{"compound": "amorphous HfO2 with 6.7 OH/nm²", "system": "reaction O-H* + HfCp(OMe)3 → O-Hf(OMe)3* + CpH (HfCp(OMe)3 = (cyclopentadienyl)trimethoxohafnium) at a full inhibitor layer of aniline (bound by aniline + OH* → C6H6N* + H2O; 4.2 per nm²), less one molecule per cell,, 1.19 nm² supercell", "method": "ωB97M-V//r²SCAN+rVV10", "remark": "not checked against measurements; one patch of a glass that a learned potential made", "reaction energy before product desorption, relative to the separated reactants [eV]": -1.06, "overall reaction energy, separated reactants to separated products [eV]": -0.78}
{"compound": "W (110), bare", "system": "reaction HfCp2Cl2 → Hf(C5H5)2Cl* + Cl* (HfCp2Cl2 = dichlorobis(cyclopentadienyl)hafnium) at a full inhibitor layer of aniline (bound by aniline → C6H6N* + ½ H2; 2.7 per nm²), 10 Pa gas pressure, 1.48 nm² cell", "method": "transition-state theory on r²SCAN+rVV10", "remark": "not checked against measurements; from a constrained structure, not a true saddle; the top may be a constrained point on the way into the layer; with estimated vibrations", "Arrhenius activation energy at 250 °C, relative to the adsorbed state [eV]": 0.12, "log10 of the prefactor of the reaction from the adsorbed state in s⁻¹ at 250 °C": 12.0, "log10 of the surface reaction rate constant relative to the adsorbed state, k in s⁻¹, T = 250 °C": 10.8, "log10 of the rate constant of the reverse reaction in s⁻¹ at 250 °C": 10.6, "lg(rf / s⁻¹) per site, reverse reaction excluded, T = 250 °C": 4.0}
{"compound": "amorphous SiO2 with 4.1 OH/nm²", "system": "reaction [C7H5O2]* + MoCl5 → Cl* + [C7H5O2]MoCl4 at a full inhibitor layer of benzoic acid (bound by PhCOOH + OH* → C7H5O2* + H2O; 3.4 per nm²), less one molecule per cell,, 1.45 nm² supercell", "method": "HSE06-D3(BJ)//r²SCAN+rVV10", "remark": "not checked against measurements; one patch of a glass that a learned potential made; the slab has a lower form", "energy of the transition state with respect to the separated reactants [eV]": 0.87, "ΔE‡ (from the adsorbed state) [eV]": 2.29, "reaction energy before product desorption, relative to the separated reactants [eV]": -0.49, "overall reaction energy, separated reactants to separated products [eV]": 0.32}
{"compound": "Cu (110), bare", "system": "MoCl5 adsorbed on a full inhibitor layer of butanethiol (bound by BuSH → C4H9S* + ½ H2; 5.6 per nm²), less one molecule per cell,, 1.08 nm² supercell", "method": "optB88-vdW//r²SCAN+rVV10", "remark": "not checked against measurements; it binds more strongly between the inhibitors; the adsorbed precursor is ionized, so this holds only at about one per cell", "molecular E_ads, negative for exothermic adsorption [eV]": -1.42}
{"compound": "Ru(0001), with a full layer of H in fcc hollows", "system": "reaction MoOCl4 → MoCl4* + O*, 1.01 nm² cell, gas at 10 Pa", "method": "transition-state theory on r²SCAN+rVV10", "remark": "this method missed its lab check on sticking probabilities; another reaction may be faster; crowded by its periodic images; the adsorbed molecule is an ion; the product can fall back, so it assumes a further step that takes 1 s; with estimated vibrations", "log10 of the site-normalized net reaction rate in s⁻¹ at 150 °C, with competing channels neglected": -14.5, "log10 of the site-normalized net reaction rate in s⁻¹ at 250 °C, with competing channels neglected": -14.0, "log10 of the site-normalized net reaction rate in s⁻¹ at 350 °C, with competing channels neglected": -13.7, "log10 of the site-normalized net reaction rate in s⁻¹ at 450 °C, with competing channels neglected": -13.4}
{"compound": "TiN(100) (clean surface)", "system": "reaction [C2H5S]* + Ru(tmm)(CO)3 → [C2H5S]Ru(tmm)(CO)2* + CO (Ru(tmm)(CO)3 = tricarbonyl(trimethylenemethane)ruthenium) at a full inhibitor layer of diethyl disulfide (bound by Et2S2 → 2 C2H5S*; 2.8 per nm²), less one molecule per cell,, 1.78 nm² supercell", "method": "rev-vdW-DF2//r²SCAN+rVV10", "remark": "not checked against measurements; a higher saddle may lie on the way; from a constrained structure, not a true saddle", "energy of the transition state with respect to the separated reactants [eV]": 1.99, "ΔE‡ (from the adsorbed state) [eV]": 2.60}